Within r2SCAN+rVV10, Mg2Cd2Se3Te [C2] (remark: doubtful: it includes the strain energy of another functional's geometry) is found to have a formation enthalpy of -1.0 eV atom⁻¹.
The (100) facet of ordered GeS0.5Te0.5 [P21/m] (11.5 Å slab) was studied in LAK (remark: doubtful: the cells may differ in a second way, such as a distortion that only some of them made, so their differences needn't come from the stated change), where its computed energy band gap equals 1.1 eV.